compound  symmetry  case  method  remark  substitutional energy [eV]
GaAlBi$_{2}$  No. 160  Te atom occupying a Bi lattice site (next to 3 Al and 1 Ga), 1 in 14  DFT (r2SCAN)  doubtful  -0.30
CaPt$_{3}$B  No. 187  Ga atom occupying a B lattice site, 1 in 6  DFT (r2SCAN)  -  -0.14